With rev-vdW-DF2, we obtain for the surface reaction CH<sub>3</sub>NC* → CH<sub>2</sub>NC* + H* on the Ni-terminated δ-Ni<sub>2</sub>Si(100) surface (axes b < a < c) (remark: this method missed its lab check) a forward activation barrier from the adsorbed reactant of 0.99 eV.
With r2SCAN+rVV10//rev-vdW-DF2, we obtain for the CH3C(O)CHCCHCH + O → CH3C(O)CHCCHC + OH reaction with all species adsorbed on Ir(111) (remark: not checked against measurements) a reaction energy with each species adsorbed separately of 0.30 eV.
With rev-vdW-DF2, we obtain for the band of the antisymmetric C-H stretch of CH3 bonded to C (6 modes per cell) at the reacting site after the step Si-H* + Hf(NEtMe)4 → Si-Hf(NEtMe)3* + HNEtMe on Si(111):H with one H on every atop site (1.2 nm² cell) (remark: the product may have lower forms) a mean internuclear distance r of the bonds taking part in the stretch of 1.102 Å.
With r2SCAN-D4//ωB97X-D3(BJ), we obtain for the reaction VF<sub>5</sub>(g) + e⁻ → VF<sub>4</sub>⁻(g) + F(g) (remark: not checked against measurements) a thermodynamic energy threshold E<sub>thr</sub> at 0 K of 0.86 eV.
With DFT-r2SCAN, we obtain for an O atom (bonded to 2 In, 1 Ga and 1 Zn at 1.93 to 2.28 Å) in low-density a-InGaZnO<sub>4</sub> (ρ = 5.24 g/cm³) (defect-free, quenched sample 4) (remark: such values missed their lab check; a learned potential made the glass) a ¹⁷O quadrupole coupling constant (C_Q) of -1.64 MHz and an asymmetry parameter η of the electric field gradient tensor of 0.08.
With r2SCAN+rVV10//rev-vdW-DF2, we obtain for an adlayer of NO on W(110) (1.14 nm² cell) (remark: a forced packing, past saturation) an E<sub>ads</sub> per adsorbate at 18.4 nm⁻² (average, negative = bound) of -1.89 eV.
Calculations on wurtzite GaN with 16.7% Lu on the cation sublattice ((0001) film at 0% biaxial strain, one quasi-random Ga40Lu8N48 cell, uniform polarization reversal through the layered hexagonal structure) with HSE06 on r2SCAN+rVV10 geometries yield a calculated band gap E<sub>g</sub> (at the transition state) of 2.91 eV.
With rev-vdW-DF2//r2SCAN+rVV10, we obtain for an inhibitor layer of butylphosphonic acid (bound by BuPO3H2 + OH* → PC4H10O3* + H2O) on a-MoO<sub>3</sub> with 4.1 OH/nm² (Mo native oxide model) (1.46 nm² cell) (remark: r2SCAN+rVV10 missed its lab check on layers' densities and losses; one patch of a glass that a learned potential made; sensitive to the site; some protons have moved) a differential reaction energy per molecule between coverages of 0 and 0.7 nm⁻² of -0.87 eV, a differential reaction energy per molecule between coverages of 0.7 and 1.4 nm⁻² of -0.71 eV, a differential reaction energy per molecule between coverages of 1.4 and 2 nm⁻² of -1.05 eV, a differential reaction energy per molecule between coverages of 2 and 2.7 nm⁻² of -0.05 eV and a differential reaction energy per molecule between coverages of 2.7 and 3.4 nm⁻² of -0.73 eV.